DFT results

r²SCAN on r²SCAN+rVV10 geometries run on (101) surface of α-cristobalite SiO2 with a single-silanol density of 4.9 nm⁻², intact adsorbed InMe2Cl, adsorbed at an areal density of 0.61/nm² finished: vacuum-level shift upon adsorption (vs. the adsorbate-free surface) = -0.05 eV
r²SCAN on r²SCAN+rVV10 geometries run on hydroxylated bixbyite In2O3(111) surface with 3.4 bridging OH groups per nm², adsorbed product of the step OH* + CF3COOH → O2CCF3* + H2O, adsorbed at an areal density of 0.56/nm² (remark: the product may have lower forms) finished: vacuum-level shift upon adsorption (vs. the adsorbate-free surface) = 0.40 eV
r²SCAN on r²SCAN+rVV10 geometries run on hydrogen-terminated 4H-SiC(000-1) with a single C–H bond on every outermost C atom, reacted O2 (turned into HO2 (with H from the slab, on C)), adsorbed at an areal density of 1.02/nm² (remark: other products may be lower) finished: vacuum-level shift upon adsorption (vs. the adsorbate-free surface) = 0.14 eV
r²SCAN on r²SCAN+rVV10 geometries run on β-Si3N4(0001) carrying 6.0 F nm⁻² and 6.0 NH nm⁻², intact adsorbed AlCl3, adsorbed at an areal density of 0.67/nm² finished: vacuum-level shift upon adsorption (vs. the adsorbate-free surface) = 0.65 eV
r²SCAN on r²SCAN+rVV10 geometries run on clean (001) face of HfO2 in the monoclinic phase, reacted SiHMe3 (split into C3H9Si (on Hf and O) and H (on Hf)), adsorbed at an areal density of 0.95/nm² (remark: the surface is metastable, as it has a lower form; other products may be lower) finished: vacuum-level shift upon adsorption (vs. the adsorbate-free surface) = -0.60 eV
r²SCAN on r²SCAN+rVV10 geometries run on GaAs(110) (clean surface), adsorbed atomic O, adsorbed at an areal density of 0.74/nm² (remark: a bond of the surface opens) finished: vacuum-level shift upon adsorption (vs. the adsorbate-free surface) = 0.10 eV
r²SCAN on r²SCAN+rVV10 geometries run on AlN(10-10) (clean surface), reacted Hf(NEtMe)4 (split into C9H24HfN3 (on Al and N) and C3H8N (on Al)), adsorbed at an areal density of 0.59/nm² (remark: other products may be lower) finished: vacuum-level shift upon adsorption (vs. the adsorbate-free surface) = -0.97 eV
r²SCAN on r²SCAN+rVV10 geometries run on bare bixbyite Y2O3(111), intact adsorbed MoO2Cl2, coverage 0.52 per nm² (remark: partly dissociated, with a bond stretched by over 18%; at best metastable, as a reacted form is lower) finished: vacuum-level shift upon adsorption (vs. the adsorbate-free surface) = 0.70 eV
r²SCAN on r²SCAN+rVV10 geometries run on hydroxyl-covered monoclinic ZrO2(-111) with a bridging OH density of 4.5 × 10¹⁴ cm⁻², intact adsorbed SiMe3(OMe), adsorbed at an areal density of 0.75/nm² (remark: a bond of the surface opens) finished: vacuum-level shift upon adsorption (vs. the adsorbate-free surface) = -0.44 eV